Simulation summary

## tetragonal Ta3Ga2 (P4/mbm, no. 127), structure optimized with r2SCAN
HSE06 + Boltzmann transport with a constant mean free path results
remark: the same calculation in r2SCAN missed its lab check; so anisotropic that a polycrystal's value can lie far from the mean
Hall carrier concentration nH at 295 K (from the magnitude of the mean RH): 2.48 ×10²² cm⁻³
Hall mobility per nanometre of carrier mean free path (T = 295 K): 1.32 cm² V⁻¹ s⁻¹

## tetragonal KCu2Se2 (I4/mmm, no. 139), structure optimized with r2SCAN
HSE06 + Boltzmann transport with a constant mean free path results
remark: the same calculation in r2SCAN missed its lab check; so anisotropic that a polycrystal's value can lie far from the mean
Hall carrier concentration nH at 295 K (from the magnitude of the mean RH): 1.86 ×10²² cm⁻³
Hall mobility per nanometre of carrier mean free path (T = 295 K): 1.35 cm² V⁻¹ s⁻¹

## Pt2Mo-type VNi2 (Immm, no. 71), r²SCAN geometry, a < b < c setting
r2SCAN + Boltzmann transport with a constant mean free path results
remark: this method missed its lab check; so anisotropic that a polycrystal's value can lie far from the mean
Hall carrier concentration nH at 295 K (from the magnitude of the mean RH): 17.6 ×10²² cm⁻³
Hall mobility per nanometre of carrier mean free path (T = 295 K): 0.520 cm² V⁻¹ s⁻¹

## cubic La3TlC (Pm-3m, no. 221), structure optimized with r2SCAN
r2SCAN + Boltzmann transport with a constant mean free path results
remark: this method missed its lab check; the bands' parts of the mean Hall coefficient nearly cancel, so unequal scattering could change even its sign
Hall carrier concentration nH at 295 K (from the magnitude of the mean RH): 0.906 ×10²² cm⁻³
Hall mobility per nanometre of carrier mean free path (T = 295 K): 1.99 cm² V⁻¹ s⁻¹

## Rh2Si (Pnma), r2SCAN structure, axes b < a < c
r2SCAN + Boltzmann transport with a constant mean free path results
remark: this method missed its lab check; the bands' parts of the mean Hall coefficient nearly cancel, so unequal scattering could change even its sign
Hall carrier concentration nH at 295 K (from the magnitude of the mean RH): 3.61 ×10²² cm⁻³
Hall mobility per nanometre of carrier mean free path (T = 295 K): 1.24 cm² V⁻¹ s⁻¹

## orthorhombic Na3B20 (Cmmm, no. 65), crystal structure from r2SCAN, cell edges c, a, b in order of increasing length
r2SCAN + Boltzmann transport with a constant mean free path results
remark: this method missed its lab check; so anisotropic that a polycrystal's value can lie far from the mean
Hall carrier concentration nH at 295 K (from the magnitude of the mean RH): 0.430 ×10²² cm⁻³
Hall mobility per nanometre of carrier mean free path (T = 295 K): 3.95 cm² V⁻¹ s⁻¹

## tetragonal LaCuAl3 (I4mm, no. 107), structure optimized with r2SCAN
r2SCAN + Boltzmann transport with a constant mean free path results
remark: this method missed its lab check
Hall carrier concentration nH at 295 K (from the magnitude of the mean RH): 1.47 ×10²² cm⁻³
Hall mobility per nanometre of carrier mean free path (T = 295 K): 2.10 cm² V⁻¹ s⁻¹

## hexagonal CaHgSn (P6_3mc, no. 186), structure optimized with r2SCAN
r2SCAN + Boltzmann transport with a constant mean free path results
remark: this method missed its lab check; so anisotropic that a polycrystal's value can lie far from the mean
Hall carrier concentration nH at 295 K (from the magnitude of the mean RH): 0.102 ×10²² cm⁻³
Hall mobility per nanometre of carrier mean free path (T = 295 K): 6.18 cm² V⁻¹ s⁻¹

## hexagonal YNiIn (P-62m, no. 189), structure optimized with r2SCAN
r2SCAN+SOC + Boltzmann transport with a constant mean free path results
remark: the same calculation in r2SCAN missed its lab check; so anisotropic that a polycrystal's value can lie far from the mean
Hall carrier concentration nH at 295 K (from the magnitude of the mean RH): 2.72 ×10²² cm⁻³
Hall mobility per nanometre of carrier mean free path (T = 295 K): 1.61 cm² V⁻¹ s⁻¹

## orthorhombic Y2Ni2In (Cmmm, no. 65), crystal structure from r2SCAN, cell edges c, a, b in order of increasing length
PBEsol + Boltzmann transport with a constant mean free path results
remark: the same calculation in r2SCAN missed its lab check; so anisotropic that a polycrystal's value can lie far from the mean
Hall carrier concentration nH at 295 K (from the magnitude of the mean RH): 10.4 ×10²² cm⁻³
Hall mobility per nanometre of carrier mean free path (T = 295 K): 0.420 cm² V⁻¹ s⁻¹

## LaIr4B4 (P42/n), r2SCAN structure
r2SCAN+SOC + Boltzmann transport with a constant mean free path results
remark: the same calculation in r2SCAN missed its lab check; so anisotropic that a polycrystal's value can lie far from the mean
Hall carrier concentration nH at 295 K (from the magnitude of the mean RH): 1.07 ×10²² cm⁻³
Hall mobility per nanometre of carrier mean free path (T = 295 K): 1.74 cm² V⁻¹ s⁻¹

## Sc3NiSi3 (C2/m), r2SCAN structure, axes b < a < c
HSE06 + Boltzmann transport with a constant mean free path results
remark: the same calculation in r2SCAN missed its lab check
Hall carrier concentration nH at 295 K (from the magnitude of the mean RH): 1.35 ×10²² cm⁻³
Hall mobility per nanometre of carrier mean free path (T = 295 K): 1.86 cm² V⁻¹ s⁻¹